Computed values

Formula	Space group	System	Theory	Result	expt.
C$_{13}$H$_{10}$N$_{4}$O$_{5}$	C2, no. 5	+3% (010) biaxial strain	r2SCAN+D3(BJ)	energy difference ΔE with respect to the unstrained lattice 1.492 meV/atom; avg. in-plane stress (+ = tension) 0.754 GPa	-
C$_{7}$H$_{5}$Bi	Pc, no. 7	-	HSE06+D3	compression modulus 11 GPa	-
BiAlO$_{3}$	R3m, no. 160	-	hybrid DFT (HSE06)	unit-cell edge length a 5.367 angstrom; unit-cell parameter c 6.725 angstrom; calculated density 8.433 g/cm³; mean distance to the closest neighbouring atom 1.932 angstrom	BiAlO3 (perovskite, R3c): density = 8.201 g/cm³ (from unit-cell volume)
Co3Pt2Ni3	R3m	-	PET-OMat-S (machine-learned potential)	compression modulus 211 GPa	-